Simulation summary

| Formula | Space group | System | Functional | Remark | Result |
|---|---|---|---|---|---|
| magnesium oxide | No. 225 | Li(Mg)-Ti(Mg) associate, charge state 0, total spin 1/2, point group approx. Cs | HSE | - | net spin on all the Li atoms 0.00 electrons; net spin on all the Mg atoms 0.01 electrons; net spin on all the O atoms 0.10 electrons; net spin on all the Ti atoms 0.89 electrons |
| ZrN(100) + 19.1 F/nm² (adsorbed on the bare surface) | - | reaction HF(g) → F(surface) + 1/2 H2(g), lateral cell area of 0.84 nm² | RPBE//r2SCAN+rVV10 | not checked against measurements; a rebuilt layer, which a real surface needn't reach; the slab may be too thin | mean reaction energy (from zero up to this coverage) -1.21 eV |